First-principles data

Calculations on CoCuAl$_{3}$ (11$\bar{2}$0) (#160) (6.8 Å film) with DFT-r2SCAN yield a magnetization M of 0.33 μ_B/atom.
With DFT-r2SCAN, we obtain for the (11-20) surface of V2CoNiSi2 (R-3m) (3.8 Å film) (remark: doubtful) a magnetization M of 0.67 μ_B/atom.